HSE gives V_O with 2 N substituting for 2 adjacent O, near the amorphous Al<sub>2</sub>O<sub>3</sub>/amorphous SiO<sub>2</sub> interface (depth in a-Al<sub>2</sub>O<sub>3</sub> = 0.6 Å, relative to interface 1) (remark: one site in one model; includes a wider rearrangement of the stack; this method missed its lab check) an E<sub>t</sub> − E<sub>v</sub> (0/-1), a-Al<sub>2</sub>O<sub>3</sub> of 4.28 eV.
HSE predicts that interstitial H near the Al<sub>2</sub>O<sub>3</sub>/In<sub>0.5</sub>Ga<sub>0.5</sub>As(110) interface (8.0 Å into the In0.5Ga0.5As from interface 2, the lower (110) face of In0.5Ga0.5As against Al2O3, bonded to 1 As at charge +1, bonded to 1 Ga at charge -1) (remark: one site in one model; one charge is only metastable; its depth differs with its charge; this method missed its lab check) has an E<sub>t</sub> − E<sub>v</sub> (+1/-1), a-Al<sub>2</sub>O<sub>3</sub> of 4.03 eV and a separation between the amorphous Al<sub>2</sub>O<sub>3</sub> conduction-band edge and the +1/-1 trap level, E<sub>C</sub> − E<sub>t</sub> of 1.41 eV.